RuAl2 in I4/mmm / PBEsol + Boltzmann transport with electron-phonon scattering (remark: the same calculation in r2SCAN missed its lab check; its Fermi surface is small, so slight doping could change this greatly; it has a gap, or nearly one, in some functional, so may be no metal) / ρph along the a axis at 295 K: 55.0 micro-ohm cm / phonon-limited electrical resistivity along c at 295 K: 27.4 micro-ohm cm / electron-phonon resistivity ρe-ph at 295 K (inverse of the orientationally averaged conductivity): 41.2 micro-ohm cm / carrier mean free path of the electrons at 295 K, as the ρλ product over the electron-phonon resistivity: 34.8 nm
WAlB in Cmcm / RPBE + Boltzmann transport (remark: the same calculation in r2SCAN missed its lab check) / ρph along the a axis at 295 K: 13.2 micro-ohm cm / electrical resistivity due to phonon scattering at 295 K, current along b: 59.6 micro-ohm cm / phonon-limited electrical resistivity along c at 295 K: 22.3 micro-ohm cm / phonon-limited electrical resistivity at 295 K, averaged over directions: 21.8 micro-ohm cm
L21 ScCu2Ga / PBEsol + Boltzmann transport with electron-phonon scattering (remark: the same calculation in r2SCAN missed its lab check) / resistivity due to electron-phonon scattering at 295 K: 17.3 micro-ohm cm / carrier mean free path of the electrons at 295 K, as the ρλ product over the electron-phonon resistivity: 7.30 nm
L12 VRh3 / PBEsol + Boltzmann transport with electron-phonon scattering (remark: the same calculation in r2SCAN missed its lab check) / resistivity due to electron-phonon scattering at 295 K: 10.2 micro-ohm cm / carrier mean free path of the electrons at 295 K, as the ρλ product over the electron-phonon resistivity: 8.86 nm
Ni3Sn in Pmmn, axes a < c < b / r²SCAN + Boltzmann transport with electron-phonon scattering (remark: this method missed its lab check) / ρph along the a axis at 295 K: 6.89 micro-ohm cm / electrical resistivity due to phonon scattering at 295 K, current along b: 9.34 micro-ohm cm / phonon-limited electrical resistivity along c at 295 K: 7.53 micro-ohm cm / electron-phonon resistivity ρe-ph at 295 K (inverse of the orientationally averaged conductivity): 7.79 micro-ohm cm / carrier mean free path of the electrons at 295 K, as the ρλ product over the electron-phonon resistivity: 13.1 nm
merenskyite (PdTe2) / r²SCAN + Boltzmann transport with electron-phonon scattering (remark: this method missed its lab check; without dispersion, so weakly bound layers or chains may lie too far apart) / ρph along the a axis at 295 K: 21.8 micro-ohm cm / phonon-limited electrical resistivity along c at 295 K: 26.1 micro-ohm cm / electron-phonon resistivity ρe-ph at 295 K (inverse of the orientationally averaged conductivity): 23.1 micro-ohm cm / carrier mean free path of the electrons at 295 K, as the ρλ product over the electron-phonon resistivity: 6.05 nm
beta-LiAl / PBEsol + Boltzmann transport (remark: the same calculation in r2SCAN missed its lab check) / resistivity due to electron-phonon scattering at 295 K: 33.7 micro-ohm cm / resistivity due to electron-phonon scattering at 373 K: 42.6 micro-ohm cm / resistivity due to electron-phonon scattering at 673 K: 64.7 micro-ohm cm
LaSn in Cmcm, axes c < a < b / PBEsol + Boltzmann transport with electron-phonon scattering (remark: the same calculation in r2SCAN missed its lab check) / ρph along the a axis at 295 K: 152 micro-ohm cm / electrical resistivity due to phonon scattering at 295 K, current along b: 59.8 micro-ohm cm / phonon-limited electrical resistivity along c at 295 K: 28.9 micro-ohm cm / electron-phonon resistivity ρe-ph at 295 K (inverse of the orientationally averaged conductivity): 51.8 micro-ohm cm / carrier mean free path of the electrons at 295 K, as the ρλ product over the electron-phonon resistivity: 4.60 nm